Zr diffusion by exchange with a vacancy in Ti2CN [#141] (atomically ordered alloy, impurity substituting for titanium and paired with a vacant titanium site) was studied in PBEsol on r2SCAN geometries (remark: not checked against measurements), where its solute-vacancy binding energy (positive if they attract) equals 0.14 eV.

Y diffusion by exchange with a vacancy in Ni2Si [#62] (substitutional on the Ni site, paired with a Ni vacancy, b < a < c setting) was studied in optB86b-vdW on r2SCAN geometries (remark: not checked against measurements; the host rearranges differently round the pair and the lone vacancy), where its solute-vacancy binding energy (positive if they attract) equals 0.52 eV.

Within PBEsol on r2SCAN geometries, Os diffusion by exchange with a vacancy in IrSi [#62] (substitutional on the Ir site, paired with an Ir vacancy, b < a < c setting) (remark: not checked against measurements) is found to have a solute-vacancy binding energy (positive if they attract) of 0.07 eV.

Be migration by the vacancy mechanism in Ru2Al3 [I4/mmm] (on Ru's site, paired with a vacancy of Ru) was studied in DFT (r2SCAN) (remark: not checked against measurements), where its solute-vacancy binding energy (positive if they attract) equals 0.42 eV.